Crystal  System  Theory  Remark  Result
amorphous InGaZnO4  In atom (neighbours O at 2.07, 2.07, 2.10, 2.12 and 2.48 Å; nearest metal In at 2.98 Å; 2.34 Å from the defect) at interstitial H (charge +1; as a hydroxyl; nearest metals In at 2.3 Å, Ga at 2.4 Å, In at 2.5 Å, Ga at 2.6 Å and Ga at 2.9 Å)  LAK on r2SCAN geometries  such values missed their lab check, which had only other elements; a learned potential made the glass  C_Q(¹¹⁵In) -238 MHz; quadrupolar asymmetry 0.37
non-crystalline In-Ga oxide of metal composition In:Ga = 2:1  In atom (bonded to 6 O at 2.08 to 2.50 Å), undefected host, quenched structure no. 2  LAK on r2SCAN geometries  such values missed their lab check, which had only other elements; a learned potential made the glass  C_Q(¹¹⁵In) 234 MHz
amorphous 4:2:3 indium-gallium-zinc oxide  In atom (bonded to 5 O; 3.67 Å from the defect) at interstitial H (charge -1; as a hydroxyl; nearest metals In at 2.4 Å, In at 2.5 Å, Ga at 2.9 Å, Ga at 2.9 Å and In at 3.1 Å)  HSE06 on r2SCAN geometries  such values missed their lab check, which had only other elements; a learned potential made the glass; it may ionize in a larger cell; metals trap two of the electrons, and in HSE06 such forms are almost never as stable as charge +1; includes a lasting rearrangement of the glass  C_Q(¹¹⁵In) 120 MHz
non-crystalline In-Ga oxide of metal composition In:Ga = 3:1  In atom (with a share of the trapped electrons; neighbours O at 2.04, 2.10 and 2.13 Å; nearest metal Ga at 2.50 Å; 3.95 Å from the defect) at interstitial H (charge -1; as a hydroxyl; nearest metals Ga at 2.5 Å, Ga at 2.5 Å, In at 2.5 Å, In at 2.6 Å and In at 2.7 Å)  r²SCAN  such values missed their lab check, which had only other elements; a learned potential made the glass; metals trap two of the electrons, and in HSE06 such forms are almost never as stable as charge +1  C_Q(¹¹⁵In) 356 MHz; quadrupolar asymmetry 0.70